Calculated properties

| Compound | Case | Method | Remark | Result |
|---|---|---|---|---|
| fluorinated (-111) surface of monoclinic HfO<sub>2</sub> with 18.3 F atoms per nm² | etch step *HfF4 + HF(g) → *HfF4-F + H (on 1 O) (HF splitting its H-F bond), 1.31 nm² cell, Hf site starting with 1.96, 1.98 and 2.22 Å bonds to O and 2.01, 2.05, 2.14 and 2.34 Å bonds to F | HSE06-D3(BJ)//r²SCAN+rVV10 | not checked against measurements; the surface is metastable, as it has a lower form | intrinsic activation energy (relative to the adsorbed reactant) 1.37 eV; apparent activation barrier relative to the separated reactants 0.65 eV; reverse barrier (from the adsorbed state) 0.43 eV |
| α-cristobalite SiO<sub>2</sub>(101) with 4.9 single Si-OH groups per nm² | reaction O-Mn(C5H5)* + NH3 → O-Mn(NH2)* + CpH (co-reactant's ligand exchange; following O-H* + MnCp2 → O-Mn(C5H5)* + CpH; the grafted Mn is bonded to one O and one OH of the surface), surface cell area 1.63 nm² | r²SCAN+rVV10 | this method missed its lab check on barriers; the reference surface isn't in its lowest form | activation barrier from the adsorbed state 1.31 eV; relative energy of the transition state (zero = separated reactants) 0.31 eV; reverse barrier from the adsorbed products 0.50 eV; energetic span of the reaction path, desorption included (largest rise from any state to a later one) 1.50 eV |
| amorphous Si<sub>2</sub>N<sub>2</sub>O surface with 1.7 NH<sub>2</sub>/nm², 3.4 OH/nm² and 3.4 NH/nm² | etch step (*N)(*O)2Si(NH2) + HCl(g) → (*N)(*O)SiCl(NH2) + *OH (HCl breaking the Si-O back bond), Si site with initial bond lengths Si-O 1.63, 1.64 Å and Si-N 1.71, 1.72 Å, breaking the 1.63 Å bond, 1.18 nm² cell | HSE06-D3(BJ)//r²SCAN+rVV10 | r2SCAN+rVV10 missed its lab check on barriers; a higher saddle may lie on the way; a proton is already shared or passed in the adsorbed state; its edge-sharing tetrahedra may be unusually reactive; one patch of a glass that a learned potential made; one site of one small amorphous model; the saddle covers only a later part of the step; the surface is metastable, as it has a lower form | energy barrier from the adsorbed reactants to the transition state 1.27 eV |
| rutile TiO<sub>2</sub> (110) with no adsorbates | reaction NH3 → NH2* + H* (dissociative adsorption), surface cell area 1.15 nm² | r²SCAN+rVV10 | this method missed its lab check on barriers; sensitive to the slab's thickness | activation barrier from the adsorbed state 0.77 eV; relative energy of the transition state (zero = separated reactants) -0.64 eV; reverse barrier 0.03 eV |
| H-covered Ge(110) with one adatom bound to each topmost Ge | etch step (*Ge)(*GeH)2GeH + H2(g) → (*GeH)2GeH2 + *GeH (H2 breaking the Ge-Ge back bond), 1.36 nm² supercell | HSE06-D3(BJ)//r²SCAN+rVV10 | r2SCAN+rVV10 missed its lab check on barriers | energy barrier from the adsorbed reactants to the transition state 2.55 eV; transition state energy E<sub>TS</sub> referenced to the free reactants 2.50 eV; reverse barrier 1.87 eV |
| Ni (100) surface, no adsorbates | etch step SF6(g) → 2 F (each on 2 Ni) + SF4 (on 2 Ni), where the SF4 is held only through its F, with no bond from its S to the surface (SF6 breaking its S-F bond), surface unit cell of 0.96 nm² | r²SCAN+rVV10 | not checked against measurements | intrinsic activation energy (relative to the adsorbed reactant) 0.28 eV; apparent activation barrier relative to the separated reactants 0.00 eV; reverse barrier 3.37 eV; maximum energy climb along the reaction path, from any state to a later one 0.28 eV |
| fluorinated α-Al<sub>2</sub>O<sub>3</sub> (0001) surface with an F coverage of 10.2 nm⁻² | ligand transfer F* + SiCl4 → Cl* + SiFCl3, which hands Cl to a top Al atom (originally bonded to 2 O and 2 F; already with 1 Cl in place of as many F), surface unit cell of 1.37 nm² | HSE06-D3(BJ)//r²SCAN+rVV10 | r2SCAN+rVV10 missed its lab check on barriers; a lower path may exist; the starting surface has a lower form | intrinsic activation energy (relative to the adsorbed reactant) 1.76 eV; apparent activation barrier relative to the separated reactants 1.33 eV; reverse barrier from the adsorbed products 1.02 eV |
| Si(100)-2×1 with the dangling bond of every dimer atom saturated by one H | etch step H2O2(g) → H2O (near the surface, with no covalent bond to it) + O (on the site's neighbour Si and the site's own Si), with the surface's Si-Si (the named bond) parted (the first reaction of H2O2 near the Si-Si back bond of (*Si)2(*SiH)Si(OH)), 1.18 nm² supercell | rev-vdW-DF2//r²SCAN+rVV10 | r2SCAN+rVV10 missed its lab check on barriers; a lower path may exist; another bond may react more easily | energy barrier from the adsorbed reactants to the transition state 0.64 eV; transition state energy E<sub>TS</sub> referenced to the free reactants 0.17 eV; reverse barrier 5.20 eV |
| InF3(01-12) | ligand transfer F* + AlCl(CH3)2 → Cl* + AlF(CH3)2, which hands Cl to a top In atom (originally bonded to 6 F; already with 2 Cl in place of as many F), 1.17 nm² cell | HSE06-D3(BJ)//r²SCAN+rVV10 | r2SCAN+rVV10 missed its lab check on barriers; no saddle was found; the ligand ends on another atom | intrinsic activation energy (relative to the adsorbed reactant) 1.94 eV |
| bare AlN(10-10) surface | reaction NH3(g) → NH2* + H* (dissociative adsorption; NH2 goes to the Al atom and H to the N atom) at two top atoms that face each other across a trough (bare Al and bare N), surface cell area 1.23 nm² | HSE06-D3(BJ)//r²SCAN+rVV10 | r2SCAN+rVV10 missed its lab check on barriers | activation barrier from the adsorbed state 0.16 eV; relative energy of the transition state (zero = separated reactants) -1.80 eV; reverse barrier 0.30 eV |
| otherwise clean AlSb(110) | reaction PH3(g) + CH3* → PH2* + CH4(g) (exchange with a surface group; the molecule's H atom bonds to the surface group's C atom, and the rest of the molecule stays on the surface) at a surface Al atom, a neighbouring Sb bears H, 1.61 nm² cell | ωB97M-V//r²SCAN+rVV10 | not checked against measurements; the barrier may be largely the molecule's release from another site | activation barrier from the adsorbed state 1.51 eV; relative energy of the transition state (zero = separated reactants) 0.45 eV; reverse barrier from the adsorbed products 1.03 eV |
| H-passivated diamond(111), one H on each top C atom | etch step (*C)3CH + HF(g) → (*C)2CHF + *CH (HF breaking the C-C back bond), 0.88 nm² supercell | rev-vdW-DF2//r²SCAN+rVV10 | r2SCAN+rVV10 missed its lab check on barriers | energy barrier from the adsorbed reactants to the transition state 5.37 eV; transition state energy E<sub>TS</sub> referenced to the free reactants 5.27 eV; reverse barrier 0.26 eV |
| fluorinated (-111) surface of monoclinic ZrO<sub>2</sub> with 18.0 F atoms per nm² | ligand transfer F* + BBr3 → Br* + BFBr2, which hands Br to a top Zr atom (originally bonded to 5 F and 3 O), surface unit cell of 1.33 nm² | rev-vdW-DF2//r²SCAN+rVV10 | r2SCAN+rVV10 missed its lab check on barriers; a higher saddle may lie on the way; the starting site has a lower form; the surface is metastable, as it has a lower form | intrinsic activation energy (relative to the adsorbed reactant) 0.51 eV; apparent activation barrier relative to the separated reactants 0.15 eV; E<sub>a</sub>,reverse relative to an intermediate 0.16 eV |
| Si<sub>0.5</sub>Ge<sub>0.5</sub>(100)(2×1) with two H per dimer (one on each atom) | etch step (*Ge)2(*SiH)Ge• + HBr(g) → (*Ge)2(*SiH)GeBr + H(g) (the dangling bond taking Br from HBr), 1.22 nm² supercell | RPBE//r²SCAN+rVV10 | r2SCAN+rVV10 missed its lab check on barriers; a lower path may exist; no saddle was found; one random arrangement of the alloy; semilocal DFT tends to lower or remove radicals' barriers | energy barrier from the adsorbed reactants to the transition state 0.88 eV |
| Ti(0001) with 7.6 F per nm² on its terrace | etch step *TiF2 + *F → TiF3(g) (the Ti is an adatom, and takes F from the terrace), 1.19 nm² cell | r²SCAN+rVV10 | not checked against measurements; a higher saddle may lie on the way; r2SCAN+rVV10's magnetism here may be an artefact | E<sub>act</sub> 0.94 eV; reverse barrier from the adsorbed products 0.23 eV |
| uncovered GaN (10-10) crystal face | etch step (*N)2(*NH)GaF → the surface without it + GaF(g) (GaF leaving; once the site has reacted with 1 HF), 0.99 nm² supercell | RPBE//r²SCAN+rVV10 | not checked against measurements; a spin crossing wasn't calculated; it's only for a move to another site; the saddle may be that of another motion | forward barrier height ΔE‡ 2.99 eV; reverse barrier from the adsorbed products 0.15 eV; overall reaction barrier, taken as the greatest climb from any state to a later one on the energy profile including desorption 4.87 eV |